Calculated properties

We ran GFN1-xTB (tight binding) on In2Ga2As3Sb [P3m1] and found that its volume is 26.6 Å³/atom.
We ran GGA-PBE on Pd2LiBi [Fm-3m] (remark: without LO-TO splitting) and found that its top optical phonon is 294 cm-1.